First-principles data

Pm-3m ScPd3(110) on Fd-3m Ag2MoO4(110) by r2SCAN+rVV10 => minimum interfacial distance 2.01 Å, interface dipole potential step ΔV -1.22 eV
Au(001)/Si3N4(0001) (α-silicon nitride structure) stack by r2SCAN+rVV10 (remark: this method failed its lab check) => ideal work of separation (W_sep) 1.13 J/m^2, work of adhesion (limited to the metal's work of cohesion) 1.13 J/m^2, contact angle 101 °
orthorhombic Ag3Sn(100)/rhombohedral SrZrN2(10-14) stack by r2SCAN+rVV10 with HSE06 band edges (remark: this method failed a lab check: a barrier's change between two metals on one substrate) => barrier height ΦBn 0.29 eV, barrier height ΦBp 0.86 eV
monoclinic As2Te3(001)/orthorhombic Ca2Si(001) heterojunction by r2SCAN+rVV10 with HSE06 band edges => barrier height for holes going from the film to the substrate -0.25 eV, barrier height for electrons going from the substrate to the film -0.26 eV
CsCl-type HoMg(110)/cubic BeSe(110) stack by r2SCAN+rVV10 with HSE06 band edges (remark: this method failed a lab check: a barrier's change between two metals on one substrate; 4f levels left out) => barrier height ΦBn 0.91 eV, barrier height ΦBp 2.43 eV
cubic TmAu(111)/trigonal CaMg2Sb2(10-11) stack by r2SCAN+rVV10 with HSE06 band edges (remark: this method failed a lab check: a barrier's change between two metals on one substrate; 4f levels left out) => barrier height ΦBn 0.39 eV, barrier height ΦBp 0.78 eV
cubic CoSi(100) deposited on tetragonal SrHCl(001) by r2SCAN+rVV10 => minimum interfacial distance 2.53 Å, interface dipole potential step ΔV 0.67 eV
cubic TiN(100) deposited on monoclinic HfS3(001) by r2SCAN+rVV10 (remark: this method failed a lab check: work of separation) => separation work 1.05 J/m^2
rhombohedral RbSmSe2(10-14) deposited on α-BaCu2Se2(001) by r2SCAN+rVV10 => separation work 1.23 J/m^2, minimum interfacial distance 2.38 Å, interface dipole potential step ΔV -1.68 eV
Mg(0001)/TiAl-terminated Ti3AlC(001) (antiperovskite structure) stack by r2SCAN+rVV10 => ideal work of separation (W_sep) 1.93 J/m^2, work of adhesion (limited to the metal's work of cohesion) 1.33 J/m^2, contact angle 0 °, vertical distance across the interface 2.28 Å
monoclinic Ni3Sn4(001)/cubic BaO(100) stack by r2SCAN+rVV10 with HSE06 band edges (remark: this method failed a lab check: a barrier's change between two metals on one substrate) => barrier height ΦBn 0.79 eV, barrier height ΦBp 2.44 eV
Ni(001) on MgAl2O4(001) (spinel structure) by r2SCAN+rVV10 (remark: this method failed a lab check: a work of adhesion's change between two substrates) => ideal work of separation (W_sep) 1.16 J/m^2, work of adhesion (limited to the metal's work of cohesion) 1.16 J/m^2, contact angle 127 °